Computed values

r²SCAN run on Th₂Cu (101) [#140], 8.9 Å thick film finished: work function = 3.16 eV
HSE06 run on GeSi₂N₄ (010) [#11], 7.4 Å thick film finished: calculated band gap = 2.30 eV
LDA (VWN) run on Mo₆IrCu [#123], neutral Ir(Mo) (next to 4 Cu and 8 Mo), 32-atom supercell finished: density of states within about 0.4 eV of the Fermi level = 0.850 states/eV per atom
PBE+D3(BJ) run on ordered In₀.₈Ga₀.₂As [#160], P(As) (site 3 of 5), 1 out of 20 (remark: doubtful: it includes the strain energy of another functional's geometry) finished: substitution energy = 0.10 eV